Computed values

Compound & Space group & System & Theory & Remark & Result \\
\hline
saddle point for the gas-phase TiI4 + SiHCl3 → Ti(SiCl3)I3 + HI silylation reaction & - & singlet path & ωB97X-D3(BJ) & - & absolute frequency of the imaginary mode 766 cm^-1; sum of Hirshfeld charges on the atoms of the first reactant 0.16 e \\
neutral Zr atom interacting with a neutral Ru atom in vacuum & - & lowest electronic state found, relative to the separate atoms & scalar-relativistic r²SCAN & not checked against measurements & interaction energy at a separation of 0.7 Å 858.8 eV; interaction energy at a separation of 0.8 Å 514.8 eV; interaction energy at a separation of 0.9 Å 303.1 eV \\
amorphous InGaZnO4 generated with a cooling rate of 3 K/ps & - & Zn atom (bonded to 5 O; 2.83 Å from the defect) at an O vacancy (charge +2; the missing O was bonded to 1 In, 1 Ga and 1 Zn; nearest metals Zn at 2.3 Å, Zn at 2.8 Å, Ga at 3.0 Å, Ga at 3.0 Å and In at 3.2 Å) & LAK on r²SCAN geometries & such values missed their lab check; a learned potential made the glass & ⁶⁷Zn NQCC (C_Q) 12.2 MHz \\
TiP-type zirconium monoarsenide & P63/mmc, hexagonal & r2SCAN structure & r²SCAN + Boltzmann transport with a constant mean free path & this method missed its lab check & effective carrier density derived from the magnitude of the averaged Hall coefficient at 295 K 0.641 ×10²² cm⁻³; Hall mobility at 295 K divided by the mean free path in nm 3.61 cm²/Vs \\